DFT-PBEsol predicts that the (101̄0) face of LaIrSn (P6̄2m) (6.4-Å-thick slab) has a work function of 2.6 eV.
DFT-PBEsol gives AgAlSTe (Cc) a B0 of 60 GPa.
MS-B86bl predicts that YZn₂Ga₂ (I4/mmm) (remark: doubtful: it includes the strain energy of another functional's geometry) has a ΔEf of -0.5 eV/atom.
WC gives Cs₂SrMnBr₆ (P3̄m1) (remark: doubtful: it includes the strain energy of another functional's geometry) a ΔEf of -1.9 eV/atom.